Computed values

* HfO2 [Pca21], interstitial K: HSE06 (remark: the carriers may be the host's own; a lower state may be missing; the host's gap may be too narrow; this method missed its lab check) transition level above valence band (+1/0) 4.80 eV, transition level below conduction band (+1/0) 1.27 eV